Calculated properties

When SF4 adsorbed on bare NiAl(110) (coverage 1.08 per nm², reacted: split into S (on Al and Ni), 2 × F (on Al and Ni) and 2 × F (on Al), 4 S-F bonds opened) is calculated with r2SCAN+rVV10 (remark: this method missed its lab check; other products may be lower), the reactive adsorption energy from the gas (negative if exothermic) is -9.13 eV.